{"formula": "InAl5P2As4", "sg": "P3m1", "case": "-1.5% biaxial strain in the (0001) plane, other dimensions held", "xc": "DFT (PBEsol)", "threshold energy for strong absorption (10 per micrometer) [eV]": 2.576, "reflectivity at 589 nm [%]": 33.18, "index of refraction at 589 nm": 3.714, "extinction coefficient κ (λ = 589 nm)": 0.094, "index of refraction at 193 nm": 1.229, "extinction coefficient κ (λ = 193 nm)": 2.669}
{"formula": "monoclinic TiZr2S5Se", "sg": "Cm", "case": "biaxially strained by -0.75% in the (001) plane", "xc": "PBE0", "threshold energy for strong absorption (10 per micrometer) [eV]": 2.519, "reflectivity at 589 nm [%]": 30.71, "index of refraction at 589 nm": 3.486, "extinction coefficient κ (λ = 589 nm)": 0.029, "index of refraction at 193 nm": 2.428, "extinction coefficient κ (λ = 193 nm)": 1.531}